Simulation summary

## amorphous Ta81Pb19 oxide
r2SCAN with HSE06's shift results
remark: a learned potential made the glass
calculated optical band gap E$_{g}$ from the Tauc plot: 4.38 eV
refractive index (633 nm): 2.140

## zirconium hafnium oxynitride glass (Hf/(Zr+Hf) = 0.47, N/(N+O) = 0.13)
r2SCAN with HSE06's shift results
remark: a learned potential made the glass
calculated optical band gap E$_{g}$ from the Tauc plot: 3.90 eV
refractive index (633 nm): 2.273

## In$_{0.38}$Sn$_{0.24}$Al$_{0.21}$Zr$_{0.17}$O$_{1.7}$ glass
r2SCAN with HSE06's shift results
remark: a learned potential made the glass
calculated optical band gap E$_{g}$ from the Tauc plot: 3.27 eV
refractive index (633 nm): 2.014

## hafnium aluminum silicon oxynitride glass (Al/(Hf+Al+Si) = 0.28, Si/(Hf+Al+Si) = 0.18, N/(N+O) = 0.14)
r2SCAN with HSE06's shift results
remark: a learned potential made the glass
calculated optical band gap E$_{g}$ from the Tauc plot: 4.57 eV
refractive index (633 nm): 1.977

## Y$_{0.47}$Si$_{0.39}$Zr$_{0.14}$O$_{1.77}$ glass
r2SCAN with HSE06's shift results
remark: a learned potential made the glass
calculated optical band gap E$_{g}$ from the Tauc plot: 5.78 eV
refractive index (633 nm): 1.833

## amorphous Ge32Si16Te52
r2SCAN with HSE06's shift results
remark: a learned potential made the glass; this method failed a lab check: Tauc gap, between like materials
calculated optical band gap E$_{g}$ from the Tauc plot: 0.613 eV

## zirconium lanthanum oxynitride glass (La/(Zr+La) = 0.08, N/(N+O) = 0.42)
r2SCAN with HSE06's shift results
remark: a learned potential made the glass
calculated optical band gap E$_{g}$ from the Tauc plot: 3.16 eV
refractive index (633 nm): 2.515

## amorphous Al62Si38 oxynitride with 19% N
r2SCAN with HSE06's shift results
remark: a learned potential made the glass
calculated optical band gap E$_{g}$ from the Tauc plot: 5.50 eV
refractive index (633 nm): 1.702

## Te$_{0.46}$Ge$_{0.38}$S$_{0.16}$ glass
r2SCAN with HSE06's shift results
remark: a learned potential made the glass; this method failed a lab check: Tauc gap, between like materials
calculated optical band gap E$_{g}$ from the Tauc plot: 0.592 eV

## Sc$_{0.5}$Ta$_{0.33}$Hf$_{0.17}$O$_{1.92}$ glass
r2SCAN with HSE06's shift results
remark: a learned potential made the glass
calculated optical band gap E$_{g}$ from the Tauc plot: 4.92 eV
refractive index (633 nm): 2.128

## Si$_{0.93}$Zn$_{0.07}$O$_{1.93}$ glass
r2SCAN with HSE06's shift results
remark: a learned potential made the glass
calculated optical band gap E$_{g}$ from the Tauc plot: 6.49 eV
refractive index (633 nm): 1.483

## Hf$_{0.59}$La$_{0.22}$Al$_{0.19}$O$_{1.79}$ glass
r2SCAN with HSE06's shift results
remark: a learned potential made the glass
calculated optical band gap E$_{g}$ from the Tauc plot: 5.60 eV
refractive index (633 nm): 1.998